Calculated properties

With ωB97X-D3(BJ), we obtain for gaseous InH2(NiPr2)⁻ (doublet, anion of: (diisopropylamido)dihydridoindium) an energy of zero-point vibrations of 5.574 eV.
Calculations on the O vacancy adjacent to Si replacing Al in alpha-aluminium oxide in R3̄c, no. 167 (charge 0, spin 1/2, about C1 symmetry, nucleus: O with 4 Al at 1.83 to 2.02 Å, 4.35 Å from the atom with the most spin) with r2SCAN on HSE06 geometries (remark: this charge is never the stable one; in a test radical the isotropic part was over 25% off the all-electron value) yield a Fermi contact hyperfine coupling a_iso of ¹⁷O of -90.1 MHz and an anisotropic part b of the ¹⁷O hyperfine interaction (A∥ = a_iso + 2b) of -7.95 MHz.
With ωB97X-D3(BJ), we obtain for gaseous AlH2(OtBu)⁻ (doublet, anion of: (tert-butoxo)dihydridoaluminium) (remark: the ion is at best metastable) a Hirshfeld-integrated spin density ρ_s on the tert-butoxide group of 0.09.
Calculations on Al at the coincidence-site-lattice interface Rh(111)/bcc Ta(110) (substituting on the most open Rh site, one solute atom per 0.75 nm², matched at 6:5 surface cells, rotated by 19.5°, Ta strained by -0.4% and -2.4%) with DFT (r2SCAN) (remark: not checked against measurements; an idealized interface, with no sites tried inside the Ta) yield a solute binding energy relative to a substitutional site in bulk Rh, negative if bound of 0.81 eV.
Calculations on the gas-phase reaction GeH3(NHMe) → GeH3 + NHMe with a collision-limit estimate on r2SCAN-D4//PBE0-D3(BJ) (remark: not checked against measurements) yield an upper limit of log10 k∞ (k∞ in s⁻¹) at 200 °C of -14.1, an upper limit of log10 k∞ (k∞ in s⁻¹) at 300 °C of -8.5 and an upper limit of log10 k∞ (k∞ in s⁻¹) at 400 °C of -4.5.
Calculations on migration of the Re(Mo)–V(Mo) pair in molybdenum (Mo) (path: the lowest for long-range travel) with DFT-PBEsol (remark: a rival form or path lies close; this method missed its lab check) yield a lowest principal component of the activation elastic dipole tensor, transition state minus the orientation average of the ground state (positive if the crystal expands) of -3.0 eV, a second-largest eigenvalue of the migration dipole tensor P_sad − ⟨P_gs⟩, ground state averaged over its orientations, positive sign for dilation of 1.2 eV and a maximum eigenvalue of the elastic dipole difference P_saddle − ⟨P_gs⟩, with ⟨ ⟩ the average over orientations (positive = expansive) of 1.2 eV.
Calculations on gaseous SiMe3Br (name: bromotrimethylsilane) with binary-encounter-Bethe (BEB) theory on Hartree-Fock orbitals with an ωB97M-V threshold (remark: not checked against measurements) yield an electron-impact TICS at 12 eV of 0.658 Å², an electron-impact TICS at 15 eV of 2.30 Å², an electron-impact TICS at 20 eV of 6.16 Å², an electron-impact TICS at 30 eV of 11.4 Å², an electron-impact TICS at 50 eV of 15.3 Å² and an electron-impact TICS at 70 eV of 15.9 Å².
Calculations on a H interstitial defect adjacent to Li replacing Al in aluminum nitride (AlN) (in its lowest form at each charge) with hybrid DFT (HSE06) (remark: the spin is unsure; not checked against measurements) yield a CTL (+1/0) referenced to the valence band edge, cell volume changed hydrostatically by -1.5% of 0.502 eV, a CTL (+1/0) referenced to the valence band edge, cell volume changed hydrostatically by +1.5% of 0.532 eV, a (+1/0) charge transition level above the VBM at -2% biaxial strain in the (001) plane of 0.675 eV, a (+1/0) charge transition level above the VBM at +2% biaxial strain in the (001) plane of 0.370 eV, a Fermi level above E_V at which the stable charge state changes between +1 and 0, for the lowest-energy defect orientation at -1% strain under uniaxial stress along [100] of 0.540 eV and a Fermi level above E_V at which the stable charge state changes between +1 and 0, for the lowest-energy defect orientation at +1% strain under uniaxial stress along [100] of 0.473 eV.